First-principles data

Calculations on a (101) slab of tetragonal TaNb2Si2 (P4/mbm) (film thickness 12.3 Å) with SOGGA yield a DOS near E_F (about ±0.2 eV) of 0.606 states/eV per atom.
With WC, we obtain for a (110) slab of tetragonal YSc4 (I4/m) (film thickness 20.7 Å) a DOS near E_F (about ±0.2 eV) of 1.992 states/eV per atom.
With HSE12s, we obtain for a (101) slab of tetragonal Hf5Fe4Pd (P4/mmm) (film thickness 9.1 Å) a DOS near E_F (about ±0.2 eV) of 0.502 states/eV per atom and a highest spin magnetic moment among all atomic sites of 3.045 μ_B.
Calculations on MgSn2 (C2/m) with DFT-r2SCAN yield a DOS near E_F (about ±0.2 eV) of 0.408 states/eV per atom.
Calculations on a (10-10) slab of hexagonal Yb3AuIn3Ge2 (P-62m) (film thickness 12.6 Å) with DFT-PBEsol yield a DOS near E_F (about ±0.2 eV) of 3.525 states/eV per atom.
Calculations on a (001)-oriented film of NbV2Ga2 (t_film ≈ 10 Å, surface ∥ parent {110}_tet, W replacing the outermost V) with DFT-r2SCAN (remark: doubtful: the cells may be in different spin or electronic states, so their differences needn't come from the stated change) yield a DOS near E_F (about ±0.2 eV) of 0.884 states/eV per atom.
With DFT-PBEsol, we obtain for a (10-10) slab of trigonal Y2Pt4InAl (P-3m1) (film thickness 11.5 Å) a DOS near E_F (about ±0.2 eV) of 0.502 states/eV per atom.
Calculations on orthorhombic LaNi2Zn5 (Immm) with mBEEF yield a DOS near E_F (about ±0.2 eV) of 0.516 states/eV per atom.
Calculations on a (11-20) slab of rhombohedral Mn2ZnC (R-3m) (film thickness 8.4 Å) with DFT-r2SCAN yield a DOS near E_F (about ±0.2 eV) of 0.476 states/eV per atom, a spin polarization around the Fermi energy of -24.26 % and a highest spin magnetic moment among all atomic sites of 3.298 μ_B.
Calculations on a (100)-oriented film of HfTi2Al2 (≈7-Å-thick layer, indices in the ordered crystal's lattice basis) with DFT-HSE06 yield a DOS near E_F (about ±0.2 eV) of 0.645 states/eV per atom.
Calculations on ZrInSn2 (P4/mmm) with DFT-r2SCAN yield a DOS near E_F (about ±0.2 eV) of 0.530 states/eV per atom and a mean Fermi velocity ⟨v_F⟩ of 5.503 10⁵ m/s.
Calculations on cubic AuIn2 (Fm-3m) with MGGAC yield a DOS near E_F (about ±0.2 eV) of 0.333 states/eV per atom and a mean Fermi velocity ⟨v_F⟩ of 12.39 10⁵ m/s.
Calculations on a (100) slab of orthorhombic ZrTiSi4 (Pmma) (film thickness 5.4 Å) with DFT-PBEsol (remark: doubtful) yield a DOS near E_F (about ±0.2 eV) of 0.590 states/eV per atom.
Calculations on the (110) surface of MgLa2Zn (Fm-3m) (5.4 Å film) with DFT-HSE06 yield a DOS near E_F (about ±0.2 eV) of 1.098 states/eV per atom.
With WC, we obtain for a sheet of TiBi (P4/nmm) (1 layer) a DOS near E_F (about ±0.2 eV) of 0.810 states/eV per atom.
With DFT-PBEsol, we obtain for orthorhombic Ba2ZnAl2 (Immm) a DOS near E_F (about ±0.2 eV) of 0.875 states/eV per atom.
With DFT-HSE06, we obtain for tetragonal Ti5MnRh4 (P4/mmm) a DOS near E_F (about ±0.2 eV) of 0.426 states/eV per atom.
With DFT-HSE06, we obtain for a (100) slab of tetragonal CaNi2SiAs (I4mm) (film thickness 7.9 Å) a DOS near E_F (about ±0.2 eV) of 0.389 states/eV per atom.
Calculations on tetragonal AuAgIn (I4mm) with DFT (LDA) yield a DOS near E_F (about ±0.2 eV) of 0.271 states/eV per atom.
With DFT (LDA), we obtain for tetragonal RhBi4 (P4/nbm) a DOS near E_F (about ±0.2 eV) of 0.552 states/eV per atom.
Calculations on hexagonal Y3RhPd2Sn3 (P-62m) with r²SCAN+SOC yield a DOS near E_F (about ±0.2 eV) of 0.419 states/eV per atom.
With DFT-r2SCAN, we obtain for a (001)-oriented film of Fe5Ni6Ge (≈10-Å-thick layer, indices in the ordered crystal's lattice basis) a DOS near E_F (about ±0.2 eV) of 0.591 states/eV per atom, a spin polarization around the Fermi energy of -54.46 % and a highest spin magnetic moment among all atomic sites of 3.291 μ_B.
Calculations on the (110) surface of IrRh2Pt (P4/mmm) (3.8 Å film) with TM yield a DOS near E_F (about ±0.2 eV) of 1.941 states/eV per atom.
Calculations on a (001) slab of monoclinic Ni2AuCu8 (C2/m) (film thickness 11.0 Å) with DFT-HSE06 yield a DOS near E_F (about ±0.2 eV) of 0.284 states/eV per atom.
With DFT-r2SCAN, we obtain for a (100) slab of tetragonal FeNi6 (I4/mmm) (film thickness 3.7 Å) a DOS near E_F (about ±0.2 eV) of 0.930 states/eV per atom, a spin polarization around the Fermi energy of -69.99 % and a highest spin magnetic moment among all atomic sites of 3.149 μ_B.
Calculations on orthorhombic HfNb2Ge (Cmcm) with DFT-r2SCAN yield a DOS near E_F (about ±0.2 eV) of 0.574 states/eV per atom.
With DFT-HSE06, we obtain for a (100) slab of orthorhombic WIr3 (Pmmn) (film thickness 8.7 Å) a DOS near E_F (about ±0.2 eV) of 0.472 states/eV per atom.
Calculations on monoclinic WPt3Ni (C2/c) with DFT-PBEsol yield a DOS near E_F (about ±0.2 eV) of 0.840 states/eV per atom, an arithmetic mean of the Voigt and Reuss shear moduli of 122.0 GPa, an E_VRH of 321.8 GPa, a Poisson's ratio (Voigt–Reuss–Hill average) of 0.319, an aggregate compressional wave velocity V_P of 4.864 km s⁻¹ and an isotropic aggregate V_S of 2.508 km s⁻¹.
Calculations on monoclinic Mn2TiS4 (C2/m) with BEEF-vdW yield a DOS near E_F (about ±0.2 eV) of 0.641 states/eV per atom, a spin polarization around the Fermi energy of -6.39 % and a highest spin magnetic moment among all atomic sites of 2.590 μ_B.
Calculations on a (010) slab of orthorhombic WIrO4 (Cmmm) (film thickness 13.4 Å) with rev-vdW-DF2 yield a DOS near E_F (about ±0.2 eV) of 0.338 states/eV per atom.
With WC, we obtain for a (001) slab of tetragonal Ta3Au2 (I4/mmm) (film thickness 22.8 Å) a DOS near E_F (about ±0.2 eV) of 0.717 states/eV per atom.
Calculations on a (110) slab of cubic MgZrRuRh (F-43m) (film thickness 4.5 Å) with DFT-PBEsol yield a DOS near E_F (about ±0.2 eV) of 1.130 states/eV per atom.